Computed values

Q: What does r²SCAN give for sodium aluminum molybdate in C2/c?
A: The ΔHf is -2.40 eV per atom.

Q: What does HSEsol give for BiNaCs2O3 in R3m?
A: The ΔHf is -1.30 eV per atom.

Task: estimate the r²SCAN result for vanadium phosphorus trisulfide in Cmc2_1.
Answer: ΔHf -0.79 eV per atom

Task: estimate the r2SCAN+U result for K2Cr3SbO8 in C2/m.
Answer: ΔHf -2.16 eV per atom

Q: What does r²SCAN give for NbCuO3F in P-1?
A: The ΔHf is -2.29 eV per atom.

Q: What does r²SCAN give for Mn2GeS4 in Pnma?
A: The ΔHf is -0.81 eV per atom.

Task: estimate the HSE result for ordered Mg0.25Zn0.75Se in P-43m.
Answer: ΔHf -1.00 eV per atom

Task: estimate the r²SCAN result for RuCdPb2O6 in C2/m.
Answer: ΔHf -1.16 eV per atom

Task: estimate the r²SCAN result for LuHfFe4 in F-43m.
Answer: ΔHf -0.16 eV per atom

Q: What does r2SCAN+rVV10 give for Hf2LaRbO6 in R3 (spin-restricted)?
A: The ΔHf is -3.56 eV per atom.

Task: estimate the r²SCAN result for Pt3Rh2Fe11 in Pm-3m.
Answer: ΔHf -0.19 eV per atom

Task: estimate the r2SCAN+U result for MnCoF6 in C2.
Answer: ΔHf -2.46 eV per atom

Task: estimate the r²SCAN result for Co3VTi2B3 in Amm2.
Answer: ΔHf -0.66 eV per atom

Q: What does optB86b-vdW give for Au4P2S6 in C2?
A: The ΔHf is -0.07 eV per atom.

Q: What does r²SCAN give for half-Heusler NiYSb?
A: The ΔHf is -0.99 eV per atom.

Task: estimate the r2SCAN+U result for MnNiCl4 in Fdd2.
Answer: ΔHf -1.29 eV per atom

Q: What does r²SCAN give for FeMnH2 in P4/mmm?
A: The ΔHf is 0.02 eV per atom.

Q: What does r2SCAN+U give for ScCrB2O6 in R-3?
A: The ΔHf is -2.95 eV per atom.

Q: What does r²SCAN give for IrZrSb in F-43m?
A: The ΔHf is -1.11 eV per atom.

Q: What does r2SCAN+U give for FeLaSrO3 in R-3m?
A: The ΔHf is -2.64 eV per atom.

Q: What does r2SCAN+U give for VCoO3F in Pc?
A: The ΔHf is -2.16 eV per atom.

Task: estimate the HSE result for MgBP3O10 in C2.
Answer: ΔHf -2.35 eV per atom

Q: What does r²SCAN give for AcPtGe in I41md?
A: The ΔHf is -1.17 eV per atom.

Q: What does r²SCAN give for InZr2 in P6_3/mmc?
A: The ΔHf is -0.34 eV per atom.

Task: estimate the r²SCAN result for Zr2Nb3Si4 in Pnma.
Answer: ΔHf -0.91 eV per atom

Task: estimate the optB86b-vdW result for α-tin monosulfide.
Answer: ΔHf -0.54 eV per atom
In experiments on it, the formation enthalpy is -24 kcal/mol (herzenbergite).

Task: estimate the r2SCAN+U result for CrO3 in Ama2 (no spin).
Answer: ΔHf -1.49 eV per atom
In the lab, CrO3 (Ama2) shows a formation enthalpy of -140 kcal/mol (298 K).

Q: What does r2SCAN+rVV10 give for TiZr2Se2S4 in P-3m1?
A: The ΔHf is -1.62 eV per atom.

Q: What does r²SCAN give for NaGeNbO5 in C2/c?
A: The ΔHf is -2.40 eV per atom.

Q: What does rev-vdW-DF2 give for Zr2BrCl in P3m1?
A: The ΔHf is -1.18 eV per atom.

Q: What does GGA-PBE give for Hf3IrPt2Sn3 in I-4m2?
A: The ΔHf is -0.87 eV per atom.

Q: What does r²SCAN give for Mo3TlSe3 in P6_3/m?
A: The ΔHf is -0.59 eV per atom.